* ordered Hf0.25Ti0.75O2 in P2/c: r2SCAN with independent particles and HSE06's gap Abbe number 23.1, variation of the optical absorption onset with polarisation 0.05 eV, high-frequency dielectric constant ε∞ in the independent-particle approximation 5.27, theoretical maximum solar cell efficiency for a film 500 nm thick 0.0 %, α at λ = 589 nm 0.00 per μm
* La2Pd3Si in Pmm2: r2SCAN magnetic moment 0.0 μB/atom
* Ti8O13 in R-3: r2SCAN magnetic moment 0.0 μB/atom
* β-aluminum titanate: r2SCAN ion-clamped dielectric constant 3.85, min ω_opt(Γ) 167 cm-1, highest phonon frequency at Γ with the non-analytical term correction 957 cm-1, mean polar phonon frequency 310 cm-1